DFT results

formula & symmetry & functional & remark & ΔE$_f$ [eV/atom] & measured \\
\hline
YScPt & P-62m & rev-vdW-DF2 & doubtful: it includes the strain energy of another functional's geometry & -1.0 & - \\
Ti6N & P-31m & BEEF-vdW & - & -0.5 & - \\
calcium molybdenum oxide (CaMoO$_4$) & I4$_1$/amd & r²SCAN+rVV10 & - & -2.7 & CaMoO4 (I41/a): formation enthalpy -1541.4 kJ/mol, or -2.6626 eV/atom (single crystal, 298 K) \\
NbNi$_2$Sn & Fm-3m & DFT-LDA & doubtful: it includes the strain energy of another functional's geometry & -0.2 & - \\
Zr$_3$TaSe$_8$ & R-3m & r²SCAN+rVV10 & - & -1.4 & - \\
Cu$_2$Co$_8$Ni & C2/m & r2SCAN meta-GGA & - & 0.0 & - \\
Pt3TeSe5 & Cm & rev-vdW-DF2 & - & -0.4 & - \\
ordered Rh$_4$Ni$_3$Sn$_{0.5}$Ge$_{0.5}$ & Cmmm & BEEF-vdW & doubtful: it includes the strain energy of another functional's geometry & -0.1 & - \\
ordered Hf$_{0.5}$Ti$_{0.5}$Ge$_2$ & Amm2 & vdW-DF2 & doubtful: it includes the strain energy of another functional's geometry & -0.1 & - \\
Cu$_4$Hg$_2$PbGeS$_6$Se$_2$ & Cm & r2SCAN meta-GGA & - & -0.3 & - \\
Al12Si & Im-3 & PET-OMat-S (machine-learned potential) & - & 0.1 & - \\
ordered MgSn$_{1.5}$Ge$_{0.5}$O$_3$ & Cm & SevenNet-l3i5 (machine-learned potential) & - & -1.6 & - \\
WSiC2 & R3m & DFT (PBEsol) & - & 0.2 & - \\
Cs$_2$KInF$_4$ & Cm & r2SCAN meta-GGA & - & -2.6 & - \\
ordered Ba$_{0.125}$Ca$_{0.375}$Sr$_{0.5}$Cd & R3m & PET-OMat-S (machine-learned potential) & - & -0.2 & - \\
Ag$_{12}$InAu$_3$ & Im-3m & r2SCAN meta-GGA & - & -0.1 & - \\
Y8CoAg2 & C2/m & MS-B86bl & - & -0.1 & - \\
tetragonal sodium tetrathioantimonate & P-42$_1$c & MACE-MPA-0 (machine-learned potential) & - & -0.8 & - \\
NaLi$_2$Sc$_6$Nb$_3$N$_{12}$ & Fmm2 & HSE06 hybrid DFT & - & -1.5 & - \\
IrCo7Ni2 & C2/m & MACE-MPA-0 (machine-learned potential) & - & 0.0 & - \\
MgCaO$_2$ & Pmmn & RPA@r²SCAN & doubtful: it includes the strain energy of another functional's geometry & -3.1 & - \\
HfTiTe6 & P1 & PET-OMat-S (machine-learned potential) & doubtful: it includes the strain energy of another functional's geometry & -0.6 & - \\
SrMg$_2$Ir$_2$ & I4/mmm & revTPSS & doubtful: it includes the strain energy of another functional's geometry & -0.1 & - \\
PdAu$_3$Cu$_2$In$_3$ & P-62m & vdW-DF3-opt1 & doubtful: it includes the strain energy of another functional's geometry & -0.1 & - \\